We ran optB88-vdW//r2SCAN+rVV10 on the reaction MoCl5 → MoCl5* (between the inhibitors) at a full inhibitor layer of 1-hexene (bound by BuCHCH2 → C6H11* + ½ H2; 3.4 per nm²) on bare W(110) (1.48 nm² cell) (remark: not checked against measurements; the adsorbed precursor is ionized, so this holds only at about one per cell; the inhibitors move aside, over an unknown barrier; the top may be a constrained point on the way into the layer) and found that its activation energy from the adsorbed state is 0.87 eV.

We ran a collision-limit estimate on CCSD(T)//PBE0-D3(BJ) on the gas-phase reaction HfCl2 → HfCl + Cl (remark: not checked against measurements; spin-orbit coupling is treated only roughly) and found that its log10 of the upper limit to the high-pressure-limit rate constant (s⁻¹) at 200 °C is -41.0, its log10 of the upper limit to the high-pressure-limit rate constant (s⁻¹) at 300 °C is -31.0 and its log10 of the upper limit to the high-pressure-limit rate constant (s⁻¹) at 400 °C is -24.0.

We ran DFT-r2SCAN on an O atom (bonded to 2 In and 1 Ga; 3.05 Å from the defect) at an O vacancy holding one H (charge -1; as H on metal; the missing O was bonded to 2 In and 1 Ga; nearest metals In at 1.8 Å, In at 2.2 Å, Ga at 2.9 Å, Ga at 3.2 Å and Ga at 3.2 Å) in amorphous oxide of In and Ga in the atomic ratio 2:1 (remark: not checked against measurements; a learned potential made the glass; it may ionize in a larger cell; metals trap two of the electrons, and in HSE06 such forms are almost never as stable as charge +1; without the cell's charged background, about 0.2 eV higher per unit of positive charge; with the core hole its sign may differ) and found that its initial-state ΔBE(O 1s) vs. the O mean in the defect-free film is -0.14 eV and its O 1s binding energy shift in the initial-state approximation, relative to the same atom without the defect is 0.23 eV.

We ran DFT-HSE06 on a carbon divacancy (Vac(C)–Vac(C)) in 4H-SiC (ground-state configuration in each charge state) (remark: not checked against measurements) and found that its P_min (q = +2, E_F at VBM), lowest principal value of the elastic dipole tensor P_ij (P > 0 for expansion) is -16.9 eV, its intermediate principal value of the elastic dipole tensor (positive = expansive) for charge state +2, Fermi level at the VBM is -6.3 eV and its elastic dipole tensor, max. principal value (q = +2, E_F at VBM, > 0 for expansion) is 13.7 eV.

When N_O in amorphous Ga-Zn oxide (Ga:Zn = 1:5) (at an O site with original bond lengths of 1.80 and 1.82 Å (Ga–O) and 1.96 Å (Zn–O)) is calculated with DFT-HSE06 (remark: a learned potential made the glass; not checked against measurements, and a related check on crystals missed; a single hole may be bound too weakly; one site in one model; includes a lasting rearrangement of the glass), the effective U parameter (correlation energy) is 0.99 eV.

When B on Si's site next to Ga on Si's site in α-quartz SiO2 (P3221) (charge -1, spin 1/2, about C1 symmetry, nucleus: O with 1 B at 1.44 Å and 1 Si at 1.60 Å, 2.3 Å from the atom with the most spin) is calculated with PBEsol on HSE06 geometries, the Fermi contact hyperfine coupling a_iso of ¹⁷O is -11.5 MHz, the b(¹⁷O) in A∥ = a + 2b is -21.4 MHz, the electric quadrupole interaction constant eQV_zz/h of O-17 is -4.90 MHz and the ∫(ρ↑ − ρ↓) dV over the atom's Voronoi cell is 0.131 electrons.

We ran r2SCAN + a Boltzmann size-effect model on CaNi2Si2 (I4/mmm) (single-crystalline, specularity parameter p = 0, average over crystal orientations) (remark: not checked against measurements; its bulk resistivity comes from a calculation that missed its lab check) and found that its 295 K resistivity of a square nanowire, 5 nm × 5 nm cross-section is 31.9 uOhm cm, its 295 K resistivity of a square nanowire, 10 nm × 10 nm cross-section is 22.2 uOhm cm, its 295 K resistivity of a square nanowire, 20 nm × 20 nm cross-section is 17.4 uOhm cm and its 295 K resistivity of a square nanowire, 50 nm × 50 nm cross-section is 14.7 uOhm cm.

When the reaction Al(py)* + pyridine(g) → Al(py)2* (py = pyridine) at a top Al atom (originally bonded to 3 F and 3 O) on fluorinated α-Al2O3(0001) with 10.2 F/nm² (rebuilt surface geometry, in-plane cell area 1.37 nm²) is calculated with RPBE//r2SCAN+rVV10 (remark: not checked against measurements; a state may be metastable; the starting site has a lower form; the surface has many rebuilt forms, and lower ones may exist), the ΔE of ligand uptake is 0.43 eV.

When Ge-site-doped SiGe (F-43m) with 3.7×10²⁰ Bi atoms per cm³ (1.56% of that sublattice) (ordered alloy, periodically repeated neutral dopants, lattice constants fixed at the undoped r2SCAN values, no SOC) is calculated with TASK on r2SCAN geometries (remark: not checked against measurements; the mass is rough, as the band is strongly mixed), the folding-corrected band slope dE/dk at the Fermi surface relative to the undoped band's is 1.03.

When the vacancy-H pair (Vac(In)–H(i)) in CuAu-I ordered InGaAs2 (P-4m2) (ordered alloy, ground-state structure in each charge state) is calculated with DFT-r2SCAN (remark: not checked against measurements), the lowest eigenvalue of the elastic dipole tensor in charge state 0 (positive for lattice expansion) is -16.6 eV, the intermediate principal elastic dipole component, charge 0 (sign convention: positive = expansive) is -3.5 eV and the P_1 in the 0 charge state (elastic dipole principal values ordered P_1 ≥ P_2 ≥ P_3, positive for dilatation of the crystal) is -2.3 eV.

We ran transition-state theory on rev-vdW-DF2//r2SCAN+rVV10 on the etch step (*Ge)SiI3 + I2(g) → *GeI + SiI4(g) (I2 breaking the last Si-Ge back bond) on Ge(111):H (1 H per top Ge) (supercell cross-section 1.25 nm²) (remark: r2SCAN+rVV10 missed its lab check on barriers; a lower path may exist) and found that its log base 10 of the number of barrier crossings per second per open site from the gas at 25 °C and 1 Torr is -13.0, its log base 10 of the number of barrier crossings per second per open site from the gas at 250 °C and 1 Torr is -6.6, its log base 10 of the number of barrier crossings per second per open site from the gas at 600 °C and 1 Torr is -3.0, its log10 of the elementary-step rate constant in s⁻¹ from the adsorbed state at T = 25 °C is -11.4, its log10 of the elementary-step rate constant in s⁻¹ from the adsorbed state at T = 250 °C is -1.2 and its log10 of the elementary-step rate constant in s⁻¹ from the adsorbed state at T = 600 °C is 4.3.

When the aqueous cleavage of the Y-O bond of Y(OH)F(H2O)-OY(OH)2(H2O) (a cluster model of Y2O3) by HF2⁻ (3 further explicit waters, etchant at 1 mol/L, a path on which the metal first binds the new group) is calculated with ωB97M-V/SMD//B3LYP-D4 (remark: this method missed its lab check; includes the metal's uptake of water; the metal may hold too few waters; forms with a further bridge, which can be much lower, were left out), the E_el(reactant complex) − E_el(separated reactants) is -184.4 kJ mol⁻¹, the electronic energy of TS1 (Y–F bond formation) relative to the isolated reactants is -172.4 kJ mol⁻¹, the electronic energy of the first intermediate (bond intact, new non-water ligand on the metal) relative to the separated reactants is -213.6 kJ mol⁻¹, the ΔE_el(TS2, Y–F formation) vs. separated reactants is -177.5 kJ mol⁻¹, the relative electronic energy of intermediate 2 with the bond uncleaved and a new ligand other than water at the metal center (separated reactants = 0) is -230.8 kJ mol⁻¹ and the ΔE_el(separated reactants → product complex) is -195.5 kJ mol⁻¹.

We ran DFT-HSE06 on N on O's site in amorphous Ga-Zn oxide (Ga:Zn = 1:1) (at an O site originally bonded to Ga at 1.88 Å, Ga at 1.88 Å, Ga at 1.97 Å) (remark: a learned potential made the glass; not checked against measurements, and a related check on crystals missed; one site in one model) and found that its (+1/−1) thermodynamic transition level above the valence band edge is 1.60 eV.

We ran HSE06-D3//r2SCAN+rVV10 on RuCp2 adsorbed on hydroxylated rutile SnO2(110), with 4.7 terminal OH and 4.7 bridging OH per nm² (molecular adsorption, coverage 0.78 nm⁻²) (remark: not checked against measurements; the gap nearly closes, so it's sensitive to the cell and method; depends on the slab's thickness) and found that its binding energy to the surface (negative if bound) is -0.69 eV.

We ran PBEsol ΔSCF on r2SCAN+rVV10 geometries on a Cl atom (in ClMoO2; bonded to Mo, and to Ti of the surface) of the adsorbed product of the step MoO2Cl2 → MoO2Cl* + Cl* on pristine TiN (100) facet (adsorbed at an areal density of 0.86/nm²) (remark: its lab check passed, but had no case like this; the product may have lower forms) and found that its Cl 2p3/2 XPS peak position on a Fermi-referenced binding-energy scale calibrated with one measured line is 199.49 eV.

When the aqueous cleavage of the Zn-O bond of Zn(OH)(H2O)2-OSn(OH)3 (a cluster model of an oxide of In, Ga, Zn or Sn, such as IGZO or ITO) by H3PO4 (3 further explicit waters, etchant at 1 mol/L, a path on which the metal first binds the new group) is calculated with r2SCAN-D4/SMD//B3LYP-D4 (remark: this method missed its lab check; the change with temperature is unreliable; the metal has fewer neighbors than in many solids, so may react far more easily than its film; the metal may hold too few waters; ωB97M-V's barriers on metals are below measured ones; forms with a further bridge, which can be much lower, were left out), the log₁₀(k_TST/s⁻¹) per bond (80 °C, [etchant] = 1 M) is 10.9 and the log₁₀(k_TST/s⁻¹) per bond (160 °C, [etchant] = 1 M) is 11.2.

When an O atom (bonded to 3 In and 1 Zn at 1.97 to 2.37 Å) in amorphous InGaZnO4 of low density (4.75 g/cm³) (defect-free, quenched sample 6) is calculated with HSE06 on r2SCAN geometries (remark: such values missed their lab check; a learned potential made the glass), the ¹⁷O quadrupolar coupling constant C_Q is 3.01 MHz.

When Hf0.5Zr0.5O2 (Pca2₁) doped with Ge at 9.38% of the cation sublattice (unstressed, a single quasi-random Zr15Hf14Ge3O64 supercell, uniform P reversal in which polar and spacer layers trade places) is calculated with r2SCAN+rVV10 (remark: this method missed its lab check; another path to the same state is lower; real films switch at far lower fields), the intrinsic coercive field for forward switching, from the steepest slope of the energy path is 8.1 MV/cm and the ideal coercive field from the steepest point of the switching energy profile, backward is 8.8 MV/cm.

When the gas-phase reaction NbCl5 → NbCl4 + Cl is calculated with ωB97M(2)//PBE0-D3(BJ) (remark: not checked against measurements), the BDE_298 is 281.7 kJ mol⁻¹.

We ran scalar-relativistic MP2 on an isolated pair of neutral Se and Sr atoms (lowest electronic state found, relative to the separate atoms) (remark: not checked against measurements) and found that its pair potential V(r) at r = 1.5 Å is 24.40 eV, its pair potential V(r) at r = 1.6 Å is 16.46 eV, its pair potential V(r) at r = 1.8 Å is 6.223 eV, its pair potential V(r) at r = 2 Å is 0.817 eV, its pair potential V(r) at r = 2.2 Å is -1.783 eV and its pair potential V(r) at r = 2.4 Å is -2.819 eV.

We ran CCSD(T)//PBE0-D3(BJ) on the gas-phase reaction Hf(NMe2)2(OH)2 → Hf(NMe2)2(OH) + OH (remark: not checked against measurements) and found that its BDE_298 is 550.6 kJ mol⁻¹.

When a surface Ni atom (bonded to 6 Al and 4 Ni, and to Si of the adsorbate; 0.1 Å below the adsorbate-free surface's top heavy atom; one of 2 alike) beside intact adsorbed SiF2 on bare NiAl(110) (coverage 1.08 per nm²) is calculated with r2SCAN ΔSCF on r2SCAN+rVV10 geometries (remark: its lab check passed, but had no case like this), the Ni 2p3/2 XPS peak position on a Fermi-referenced binding-energy scale calibrated with one measured line is 853.20 eV, the ΔBE(Ni 2p3/2) vs. the substrate peak is 0.32 eV, the ΔBE_initial(Ni 2p3/2) vs. substrate peak is 0.30 eV and the final-state contribution to the Ni 2p3/2 core-level shift relative to the substrate peak is 0.02 eV.

When Ga(i) diffusion in cubic Y2O3 (path: the lowest for long-range travel, charge +1) is calculated with DFT-HSE06 (remark: not checked against measurements), the migration energy is 0.54 eV.

We ran r2SCAN+rVV10 on the reaction N-MoF5* + NH3 → N-MoF4(NH2)* + HF (co-reactant's ligand exchange; following N-H* + MoF6 → N-MoF5* + HF; the grafted Mo is bonded to one N of the surface; one surface proton has also moved) on NH2/NH-terminated β-Si3N4(0001) (6.0 NH2 nm⁻², 6.0 NH nm⁻²) (periodic surface cell, 1.50 nm²) (remark: this method missed its lab check on barriers; the saddle may be that of another motion) and found that its activation barrier relative to the adsorbed state is 0.70 eV, its apparent barrier referenced to separated reactants is 0.16 eV, its barrier for the back reaction of the adsorbed products is 0.15 eV and its overall kinetic barrier for reaction and desorption (largest cumulative climb between any state and a later one) is 1.18 eV.